SrRh4As2 (P42/mnm) | DFT-r2SCAN | G-modulus 64 GPa | modulus of elasticity 170 GPa
HfTa5C6 (#12) | DFT-PBEsol | G-modulus 227 GPa | modulus of elasticity 554 GPa
BeO (#136) | DFT-r2SCAN | G-modulus 140 GPa | modulus of elasticity 344 GPa [expt.: BeO (P63mc): Young's modulus = 310 GPa (ceramic, 98% BeO); BeO (bromellite, P63mc): shear modulus = 161.8 GPa (ultrasonic)]
Hg8Bi (P-1) | DFT (LDA) | G-modulus 8 GPa | modulus of elasticity 22 GPa
Zr5CN4 (#166) | DFT-PBEsol | G-modulus 166 GPa | modulus of elasticity 410 GPa
Lu2RhTl (#123) | r²SCAN+rVV10 | G-modulus 30 GPa | modulus of elasticity 80 GPa
Li3Ca3In8 (Immm) | r²SCAN+rVV10 | G-modulus 27 GPa | modulus of elasticity 66 GPa
Hf15Ti16MnAl16 (#164) | DFT-r2SCAN | G-modulus 76 GPa | modulus of elasticity 186 GPa